Crystal	Space group	Case	Functional	Result
MnTi2N2	P4/nmm	double counting: following, bands: r2scan, kelvin: 600	r2SCAN+DMFT at 600 K, paramagnetic	paramagnet's gap by DMFT 0.0 eV
BiNi2TiO6	P31c	-	r2SCAN+U+rVV10	density 6.93 g/cm³
NaAlTe2	C2/c	-	r2SCAN meta-GGA	shear modulus 10.2 GPa; Young's modulus 25.6 GPa
Ti2MoFe6	R-3m	-	r2SCAN meta-GGA	volume 13 Å³ per atom